Simulation summary

With DFT (PBEsol), we obtain for Pd-doped Rh(111) with 0.25 ML Pd substituted in the surface layer (remark: the added element's arrangement is assumed) a d-band center εd (top-layer Pd, vs. EF) of -2.42 eV and a d-band center εd (top-layer Rh, vs. EF) of -1.82 eV.